Calculated properties

compound, space group, functional, result
monoclinic TlLa(SeO3)2, "C2/c, #15", r2SCAN, "electrons per atom (filled shells, La 4f) 0.2; band centre from the valence band top (filled shells, La 4f) -2.07 eV; electrons per atom (filled shells, Se 4p) 2.1; band centre from the valence band top (filled shells, Se 4p) -4.74 eV; electrons per atom (filled shells, O 2p) 4.8; band centre from the valence band top (filled shells, O 2p) -2.46 eV"
orthorhombic KEu2Cd2Sb3, "Pnma, #62", r2SCAN+rVV10, "electrons per atom (filled shells, K 3p) 6.0; band centre from the Fermi level (filled shells, K 3p) -15.52 eV; electrons per atom (filled shells, Eu 5d) 1.6; electrons per atom (filled shells, Eu 4f) 6.9; band centre from the Fermi level (filled shells, Eu 4f) -0.35 eV; electrons per atom (filled shells, Cd 4d) 10"
monoclinic Y8PdAg2, "C2/m, #12", r2SCAN, "electrons per atom (filled shells, Y 4d) 2.1; band centre from the Fermi level (filled shells, Y 4d) -1.28 eV; electrons per atom (filled shells, Pd 4d) 9.2; band centre from the Fermi level (filled shells, Pd 4d) -3.50 eV; electrons per atom (filled shells, Ag 4d) 9.7; band centre from the Fermi level (filled shells, Ag 4d) -5.27 eV"
triclinic C16H18Cs2N4O12V2, "P-1, #2", r2SCAN+rVV10, "electrons per atom (filled shells, Cs 5p) 6.0; band centre from the valence band top (filled shells, Cs 5p) -6.72 eV; electrons per atom (filled shells, V 3d) 3.0; band centre from the valence band top (filled shells, V 3d) -3.52 eV; electrons per atom (filled shells, C 2p) 2.6; band centre from the valence band top (filled shells, C 2p) -5.12 eV"